First-principles data

At the PW91 level, Ge2STe (Cm) (-2.25% biaxial strain in the (100) plane) shows an E_strain of 7.090 meV atom⁻¹ and an average of the two in-plane principal stresses (tension taken as positive) of -1.987 GPa. According to GGA-PBEsol, 8H-SiC (P63mc) (+1.5% biaxial strain in the (10-10) plane) has a lattice constant c of 20.45 angstrom, a crystal density of 3.137 g/cc, a nearest-neighbor distance averaged over all atoms of 1.892 angstrom, a minimum first-shell coordination distance d_min of Si of 1.891 angstrom, a d_max from Si to its first coordination shell of 1.918 angstrom and a lattice strain Δd/d_0 of the (10-10) planes of -0.501 %. When unstrained SiC (8H, P63mc) is measured, a = 3.079, c = 20.147 Å (300 K). When unstrained SiC (phase not stated) is measured, the density is 3.2 g/cm³ (fibre). According to PET-OMAD-S (machine-learned potential), Y2TaAsO8 (Cm) (-3% (100) biaxial strain) has a mean atomic volume of 11.8 Å^3/atom. According to GGA-PBEsol, Ba2NiMoSe6 (Fm-3m) has a cell length a of 9.851 angstrom, a crystal density of 6.274 g/cc, a nearest-neighbor distance averaged over all atoms of 2.636 angstrom, a minimum first-shell coordination distance d_min of Mo of 2.515 angstrom and a d_max from Mo to its first coordination shell of 2.515 angstrom. According to rev-vdW-DF2, B2NP (Pmm2) has a calculated band gap of 1.30 eV. At the GFN1-xTB (tight binding) level, ordered Si0.5Ge0.25Sn0.25 (P3m1) (-2% (0001) biaxial strain) shows a lowest Γ-point phonon frequency excluding acoustic modes (imaginary reported as negative) of 35.92 cm⁻¹. According to SevenNet-0 (machine-learned potential), Sn (P6_3/mmc) (remark: without LO-TO splitting) has a top zone-centre optical mode of 156 cm⁻¹. When Sn (β-Sn, I41/amd) is measured, the highest zone-centre phonon is 126.6 cm⁻¹ (Γ5 mode, zero-pressure value of fit to pressure data, Raman spectroscopy). At the GLLB-SC level, CaCdF4 (R-3m) shows an average electron effective mass of 0.70 mₑ.